DFT results

FeCoMn2 [Fm-3m, no. 225]
functional: GGA-PBE
mean density of states in a window of roughly ±0.2 eV centred on E_F: 0.902 states/eV per atom
average Fermi velocity: 2.778 10⁵ m/s
DOS spin polarization near E_F: 80.99 %
maximum site-projected spin moment: 2.381 μB

TiVO4 [Cmmm, no. 65]
functional: r²SCAN
mean density of states in a window of roughly ±0.2 eV centred on E_F: 0.445 states/eV per atom
DOS spin polarization near E_F: 100 %
maximum site-projected spin moment: 1.015 μB

Hf5MoC4 [P-3m1, no. 164], under 2 GPa
functional: GGA-PBEsol
mean density of states in a window of roughly ±0.2 eV centred on E_F: 0.382 states/eV per atom

LaIn2Sn [P4/mmm, no. 123], +1.5% (110) biaxial strain
functional: GGA-PBE
remark: doubtful: the k-mesh, or the interpolation on it, may be too coarse
mean density of states in a window of roughly ±0.2 eV centred on E_F: 0.626 states/eV per atom
average Fermi velocity: 4.793 10⁵ m/s

YB6 [Pm-3m, no. 221], +2.25% (111) biaxial strain
functional: GGA-PBEsol
mean density of states in a window of roughly ±0.2 eV centred on E_F: 0.121 states/eV per atom
E(ε) − E(0): 5.195 meV/atom
average in-plane stress (tensile positive): 4.118 GPa

PtNiSi2 [Pmn2_1, no. 31], -2.4% (010) biaxial strain
functional: GGA-PBE
mean density of states in a window of roughly ±0.2 eV centred on E_F: 0.284 states/eV per atom
E(ε) − E(0): 13.09 meV/atom
average in-plane stress (tensile positive): -6.118 GPa

ScZrGa2 [Pmmm, no. 47], +1% (001) biaxial strain
functional: r²SCAN
mean density of states in a window of roughly ±0.2 eV centred on E_F: 0.692 states/eV per atom
average Fermi velocity: 3.812 10⁵ m/s

RbLaCuO3 [Imm2, no. 44], under 2 GPa
functional: GGA-PBE
mean density of states in a window of roughly ±0.2 eV centred on E_F: 0.168 states/eV per atom

SnHfS2Se2 [P-3m1, no. 164], keeping the SnPtS2Se2 lattice
functional: GGA-PBE
mean density of states in a window of roughly ±0.2 eV centred on E_F: 0.062 states/eV per atom

ZnIn2O4, two-dimensional (2D) nanosheet
functional: GGA-PBEsol
mean density of states in a window of roughly ±0.2 eV centred on E_F: 0.173 states/eV per atom

Sc2MnFeO6 [Fm-3m, no. 225]
functional: PBE+U
mean density of states in a window of roughly ±0.2 eV centred on E_F: 0.380 states/eV per atom
DOS spin polarization near E_F: -39.96 %
maximum site-projected spin moment: 3.945 μB

AuCu2AsTe4 [P-42m, no. 111]
functional: GGA-PBE
mean density of states in a window of roughly ±0.2 eV centred on E_F: 0.571 states/eV per atom

Cd3Zn5 [Pmm2, no. 25], under 12 GPa
functional: AM05
mean density of states in a window of roughly ±0.2 eV centred on E_F: 0.224 states/eV per atom

C16 Zr2Fe, +0.5% [100] uniaxial strain
functional: SCAN
mean density of states in a window of roughly ±0.2 eV centred on E_F: 0.846 states/eV per atom

Cd2SeTe [Pmmn, no. 59]
functional: rev-vdW-DF2
mean density of states in a window of roughly ±0.2 eV centred on E_F: 0.354 states/eV per atom

InGeSbTe4 [I-4m2]
functional: GGA-PBE
mean density of states in a window of roughly ±0.2 eV centred on E_F: 0.379 states/eV per atom

rock-salt HfN [Fm-3m]
functional: GGA-PBEsol
mean density of states in a window of roughly ±0.2 eV centred on E_F: 0.311 states/eV per atom

WCo3PtPd3 [P-4m2, no. 115], keeping the WCo3PtNi3 lattice
functional: r²SCAN
mean density of states in a window of roughly ±0.2 eV centred on E_F: 0.560 states/eV per atom
DOS spin polarization near E_F: -47.24 %
maximum site-projected spin moment: 1.314 μB

Pb2FeN2 [I4/mmm, no. 139]
functional: TPSS
remark: not the ground state
mean density of states in a window of roughly ±0.2 eV centred on E_F: 0.501 states/eV per atom
DOS spin polarization near E_F: -4.18 %
maximum site-projected spin moment: 2.768 μB

CsSbP2 [Fd-3m]
functional: GGA-PBEsol
mean density of states in a window of roughly ±0.2 eV centred on E_F: 0.858 states/eV per atom

BaFe2PbO6 [P4/mmm, no. 123], -2.4% (001) biaxial strain
functional: GGA-PBEsol
mean density of states in a window of roughly ±0.2 eV centred on E_F: 0.286 states/eV per atom
DOS spin polarization near E_F: -6.12 %
maximum site-projected spin moment: 2.713 μB
average in-plane stress (tensile positive): -6.694 GPa

cubic Laves phase TaCo2, +3.6% [001] uniaxial strain
functional: LDA
mean density of states in a window of roughly ±0.2 eV centred on E_F: 1.561 states/eV per atom
DOS spin polarization near E_F: -14.27 %
maximum site-projected spin moment: 0.262 μB

Pd4Pt2Si3 [Amm2, no. 38]
functional: GGA-PBE
mean density of states in a window of roughly ±0.2 eV centred on E_F: 0.209 states/eV per atom

FeCo4 [C2/m, no. 12]
functional: optB88-vdW
mean density of states in a window of roughly ±0.2 eV centred on E_F: 1.023 states/eV per atom
DOS spin polarization near E_F: -61.86 %
maximum site-projected spin moment: 2.534 μB